Crystal & Space group & System & Method & Calculated band gap [eV] \\
\hline
tungsten trisulfide (WS$_3$) & Pm$\bar{3}$m & under biaxial strain of +1.2% in the (111) plane & LDA (VWN) & 0.00 \\
GeSb$_2$STe$_3$ & - & two-dimensional (2D) nanosheet, +3% in-plane uniaxial strain perpendicular to the shortest lattice vector, other dimensions fixed & DFT (PBEsol) & 0.32 \\